Computed values

We ran r2SCAN meta-GGA on a Ru atom occupying a Sn lattice site (Ru(Sn)) in columbite-type SnO2 (substituted fraction x = 1/8) (remark: doubtful: differences from other cells or methods may come from unequal k-meshes, smearings or other settings) and found that its largest on-site spin moment is 1.309 μB.